{"compound": "diamond cubic Si", "space_group": "Fd-3m", "system": "complex of a B substitutional and the Mn interstitial, charge 0, spin 2, about Cs symmetry, nucleus: Si with 1 B at 2.08 Å and 3 Si at 2.39 Å, 4.32 Å from the atom with the most spin", "method": "DD-PBE0 on HSE06 geometries", "atomic spin population (Voronoi partitioning) [electrons]": 0.013}
{"compound": "4H-SiC", "system": "Co interstitial, 4H polytype, charge +1, spin 1, about C3v symmetry, nucleus: Si with 4 C at 1.81 to 1.98 Å and 1 Co at 2.12 Å, 2.12 Å from the atom with the most spin, mean of 3 alike", "method": "hybrid DFT (HSE06)", "atomic spin population (Voronoi partitioning) [electrons]": 0.006, "spin-up minus spin-down s occupation in the atom's PAW sphere [electrons]": -0.001, "p-projected spin magnetization within the atom's PAW sphere [electrons]": 0.009, "d-projected spin magnetization within the atom's PAW sphere [electrons]": -0.004}